At the r2SCAN+rVV10 level, SiCl4 adsorbed on zinc-blende ZnS(110), with one H2S for each top Zn, a third of them split into SH and H (adsorbed without dissociation, 0.82/nm²) shows a shortest nonbonded distance from Cl of the adsorbed species to S of the substrate surface of 3.50 Å and a largest change in Si-Cl bond length on adsorption of 0.010 Å.

At the r2SCAN+rVV10 level, ClF3 on free-standing monolayer MoS2 with 1/16 of the top-layer S atoms removed (adsorbed without dissociation, 0.72/nm²) (remark: at best metastable, as a reacted form is lower in r2SCAN+rVV10) shows a shortest nonbonded distance from Cl of the adsorbed species to S of the substrate surface of 2.81 Å and a largest change in Cl-F bond length on adsorption of 0.033 Å.